Simulation summary

compound & system & functional & remark & relative energy of the singlet (triplet taken as zero) [kJ/mol] \\
\hline
gaseous Ir(SiClF2)Cl2 & - & PW6B95-D3(BJ)//ωB97X-D3(BJ) & the singlet is spin-contaminated, so the true gap may be twice this; strong spin-orbit coupling is left out & 15.3 \\
gaseous Ir(SiH2Cl)Cl4 & - & ωB97M-V//ωB97X-D3(BJ) & the singlet is spin-contaminated, so the true gap may be twice this; a species has a lower, rearranged form; strong spin-orbit coupling is left out & 22.8 \\
gaseous Ru(OH)F5 & - & PBE0-D3(BJ)//ωB97X-D3(BJ) & the singlet is spin-contaminated, so the true gap may be twice this; spin-contaminated & 24.5 \\
gaseous Mo(CH3O)3Cl & - & PW6B95-D3(BJ)//ωB97X-D3(BJ) & the singlet is spin-contaminated, so the true gap may be twice this & 34.4 \\
gaseous Ni(SiCl3)Cp & - & r²SCAN-D4//ωB97X-D3(BJ) & a ground state's spin is unsure & -21.8 \\
gaseous Ni(Me-amd)I & Me-amd: N,N'-dimethylacetamidinate & PBE0-D3(BJ)//ωB97X-D3(BJ) & the singlet is spin-contaminated, so the true gap may be twice this & 35.3 \\
gaseous Mo(CH3)3Cl & - & PBE0-D3(BJ)//ωB97X-D3(BJ) & the singlet is spin-contaminated, so the true gap may be twice this & 42.7 \\
gaseous Ni(CH3C(O)O)Cl & - & r²SCAN-D4//ωB97X-D3(BJ) & the singlet is spin-contaminated, so the true gap may be twice this & 39.8 \\